Calculated properties

## an extra Ag atom in amorphous Zr2Al2O7, charge +1, mean over cells
DD-PBE0 on r2SCAN geometries results
remark: not checked against measurements; a learned potential made the glass
energy barrier to migrate 10 Å from the most stable site: 2.31 eV

## an extra Ag atom in hydrogenated amorphous carbon (a-C:H) with 36% H, charge 0, mean over cells
DD-PBE0 on r2SCAN geometries results
remark: not checked against measurements; the glass is a bond-switching model; charge or spin leaves the guest in some cells; an electronic state is unsure; may be too low, as a lower state was found; a lower path may be missing
energy barrier to migrate 10 Å from the most stable site: 1.38 eV

## added rhodium atom in amorphous SiOₓ at x = 1.5, charge 0, mean over cells
DD-PBE0 on r2SCAN geometries results
remark: not checked against measurements; the glass is a bond-switching model
energy barrier to migrate 10 Å from the most stable site: 1.93 eV

## single Ir impurity in carbon-doped silicon oxide (SiCOH) with 25% CH₂ bridging, charge +1, mean over cells
HSE06 on r2SCAN geometries results
remark: not checked against measurements; the glass is a bond-switching model; a saddle is unconfirmed; a lower path may be missing
energy barrier to migrate 10 Å from the most stable site: 3.87 eV

## an extra Mg atom in amorphous Ta3N5, charge +2, mean over cells
PBEsol on r2SCAN geometries results
remark: not checked against measurements; a learned potential made the glass
energy barrier to migrate 10 Å from the most stable site: 2.92 eV

## extra Sn atom in OSG (SiCOH) with a CH3:Si ratio of 1:3, charge 0, mean over cells
r²SCAN results
remark: not checked against measurements; the glass is a bond-switching model; an electronic state is unsure
energy barrier to migrate 10 Å from the most stable site: 2.09 eV

## an extra Ni atom in amorphous Hf2Si2O5N2, charge +1, mean over cells
DD-PBE0 on r2SCAN geometries results
remark: not checked against measurements; a learned potential made the glass
energy barrier to migrate 10 Å from the most stable site: 1.90 eV

## an extra Ga atom in amorphous SiO2 of low density, charge +1, mean over cells
r2SCAN+rVV10 on r2SCAN geometries results
remark: not checked against measurements; the glass is a bond-switching model
energy barrier to migrate 10 Å from the most stable site: 0.37 eV

## Pt interstitial in a-Si₂N₂O, charge 0, mean over cells
DD-PBE0 on r2SCAN geometries results
remark: not checked against measurements; a learned potential made the glass; the guest binds to a flaw of the glass in some cells
energy barrier to migrate 10 Å from the most stable site: 3.04 eV

## W interstitial in a-GeSe, charge +1, mean over cells
r²SCAN results
remark: not checked against measurements; a learned potential made the glass; charge or spin leaves the guest in some cells; a saddle is unconfirmed; a lower path may be missing
energy barrier to migrate 10 Å from the most stable site: 4.18 eV

## Al interstitial in a-GeSe, charge +2, mean over cells
DD-PBE0 on r2SCAN geometries results
remark: not checked against measurements; a learned potential made the glass; charge or spin leaves the guest in some cells; an electronic state is unsure; a lower path may be missing
energy barrier to migrate 10 Å from the most stable site: 1.60 eV

## an extra In atom in densified amorphous SiO2, charge +1, mean over cells
DD-PBE0 on r2SCAN geometries results
remark: not checked against measurements; the glass is a bond-switching model
energy barrier to migrate 10 Å from the most stable site: 2.46 eV